[r2SCAN+rVV10] glassy Al₀.₅₃Ti₀.₄₇O₁.₇₃₅ (remark: a learned potential made the glass): harmonic specific heat at 100 K = 0.227 J g⁻¹ K⁻¹, harmonic specific heat at 150 K = 0.389 J g⁻¹ K⁻¹, harmonic specific heat at 200 K = 0.527 J g⁻¹ K⁻¹, harmonic specific heat at 250 K = 0.637 J g⁻¹ K⁻¹, harmonic specific heat at 300 K = 0.721 J g⁻¹ K⁻¹, harmonic specific heat at 400 K = 0.835 J g⁻¹ K⁻¹
[r2SCAN+rVV10] glassy Si-H (24 at.% H, balance Si, 2.329 g/cm3) (remark: a learned potential made the glass): harmonic specific heat at 500 K = 0.955 J g⁻¹ K⁻¹, harmonic specific heat at 600 K = 0.994 J g⁻¹ K⁻¹
[r2SCAN+rVV10] glassy Ta₀.₅₂Si₀.₂₈Hf₀.₂O₂.₂₆ (remark: a learned potential made the glass): harmonic specific heat at 500 K = 0.400 J g⁻¹ K⁻¹, harmonic specific heat at 600 K = 0.418 J g⁻¹ K⁻¹
[r2SCAN+rVV10] glassy As₀.₃₂Se₀.₆₈ (remark: a learned potential made the glass): harmonic specific heat at 100 K = 0.227 J g⁻¹ K⁻¹, harmonic specific heat at 150 K = 0.268 J g⁻¹ K⁻¹, harmonic specific heat at 200 K = 0.289 J g⁻¹ K⁻¹, harmonic specific heat at 250 K = 0.299 J g⁻¹ K⁻¹, harmonic specific heat at 300 K = 0.306 J g⁻¹ K⁻¹, harmonic specific heat at 400 K = 0.312 J g⁻¹ K⁻¹